Calculated properties

rev-vdW-DF2 gives orthorhombic TaWS4 (Pmmn, #59) a DOS near EF (about ±0.4 eV) of 0.438 states/eV per atom. HSE06 hybrid DFT gives a neutral Sb vacancy (site 3 of 5) in Ga3Al3PSb5 (Pmm2) (24-atom cell) a theoretical HOMO-LUMO gap of 0.000 eV.